Task: estimate the DFT (r2SCAN) result for K2BrCl (P4/mmm) (1 + 1 superlattice).
Answer: mass per unit volume 2.381 g/cm^3, mean nearest-neighbor separation 3.231 angstrom, unit cell dimension a 4.570 angstrom, length of lattice vector c 6.463 angstrom, avg. distance from Br to its 6 NNs 3.231 angstrom and avg. distance from Cl to its 6 NNs 3.231 angstrom